Calculations on CsNa2LaI6 (R3) with WC yield an energy of formation of -1.59 eV per atom. Calculations on ScTi (P-6m2) (SL with (m, n) = (1, 1)) with PBEsol yield an energy of formation of 0.10 eV per atom. With r2SCAN, we obtain for AlB2-type BaGa2 (P6/mmm) an energy of formation of -0.58 eV per atom. Calculations on SrMg$_2$P$_2$ (P-3m1) with LDA (remark: doubtful: it includes the strain energy of another functional's geometry) yield an energy of formation of -1.01 eV per atom. With RPA@r2SCAN, we obtain for ZrAu (P4/nmm) an energy of formation of -0.56 eV per atom. Calculations on Sr$_2$Nb$_2$O$_7$ (C2/m) with LDA yield an energy of formation of -3.20 eV per atom. With PBEsol, we obtain for NiCuSb2 (P-3m1) an energy of formation of -0.18 eV per atom. Calculations on MoCuAl (Imma) with PBEsol yield an energy of formation of -0.17 eV per atom. Calculations on ZrMo$_3$S$_5$Te$_3$ (P3m1) with r2SCAN+D3(BJ) yield an energy of formation of -0.83 eV per atom. With PET-OMat-S (machine-learned potential), we obtain for HfMo$_2$Si$_2$C$_5$ (R3m) an energy of formation of 0.20 eV per atom. With RPA@r2SCAN, we obtain for MoAlO4 (Cmmm) an energy of formation of -2.49 eV per atom. Calculations on K$_2$GeH$_6$ (Fm-3m) with RPA@r2SCAN yield an energy of formation of -0.05 eV per atom. Calculations on HfSiC$_2$ (P6$_3$mc) with r2SCAN yield an energy of formation of -0.21 eV per atom. With SevenNet-0+D3(BJ) (machine-learned potential), we obtain for RbScSbH (P3m1) an energy of formation of -0.46 eV per atom. Calculations on CoPdSi$_2$ (Pmc2$_1$) with r2SCAN yield an energy of formation of -0.48 eV per atom. Calculations on InAl$_4$PAs$_4$ (R3m) with PET-OMAD-S (machine-learned potential) yield an energy of formation of -0.39 eV per atom. Calculations on ScRhZn$_2$Cd$_2$ (Imm2) with SCAN (remark: doubtful: it includes the strain energy of another functional's geometry) yield an energy of formation of -0.31 eV per atom. Calculations on MgGeF$_6$ (Fm-3m) with PBEsol yield an energy of formation of -2.89 eV per atom. With LDA, we obtain for Ca3Mg (Pm-3m) an energy of formation of -0.04 eV per atom. Calculations on KCd2AlS4 (I-42m) with PBEsol yield an energy of formation of -0.92 eV per atom. With LDA, we obtain for Mg5Se4Te (R3m) an energy of formation of -1.15 eV per atom. With TM, we obtain for NbTiN (P31m) an energy of formation of -1.22 eV per atom. With AM05, we obtain for CaPt3Cu2 (P6/mmm) an energy of formation of -0.45 eV per atom. Calculations on Ag$_2$GeSeTe (P2$_1$/m) with r2SCAN yield an energy of formation of -0.07 eV per atom.